Computed values

Calculations on polar orthorhombic (Pca21) Hf0.5Zr0.5O2 with Y on 6.25% of the cation sites and H on 3.12% of the anion sites (stress-free, one quasi-random Hf15Zr15Y2O62H2 cell, uniform polarization reversal through the tetragonal structure) with HSE06 on r²SCAN+rVV10 geometries (remark: not checked against measurements) yield a polarization switching barrier of 55.2 meV per formula unit. With r²SCAN+rVV10, we obtain for Hf0.5Zr0.5O2 (polar orthorhombic Pca2₁) doped with Sc on 12.5% of the cation sublattice and charge-balanced by vacancies on 3.12% of O sites ((001) film at -2% biaxial strain, one quasi-random Hf14Zr14Sc4O62 cell, lowest unconstrained path found for polarization reversal in 32 formula units) (remark: not checked against measurements; the polar phase is strongly distorted) a polarization switching barrier of 20.8 meV per formula unit.